Simulation summary

compound  symmetry  system  method  remark  result
hexagonal BN  -  complex formed by a C substitutional on N and a N vacancy  r²SCAN  C_N–v_N(0) is lower with its parts further apart  (+/0) thermodynamic transition level above the valence band edge 0.69 eV
MgVO3  P-1  -  r²SCAN+U  -  hole effective mass at 26° from [10−1] 5.6 m_0; mh* (20° from b) 7.9 m_0; hole effective mass at 12° from [1−11] 24 m_0
CoPtSb6  C2/m  -  r²SCAN+rVV10  -  EFG tensor eigenvalue Vzz for Pt -3.57 ×10²¹ V/m²; asymmetry parameter of the electric field gradient at Pt 0.53
Ti6FeNi5  P2/m  -  r²SCAN with spin–orbit coupling  -  Fe orbital moment for magnetization along the b axis 0.025 Bohr magnetons; orbital moment of Fe with magnetisation in the [1 0 −0.47] direction 0.023 Bohr magnetons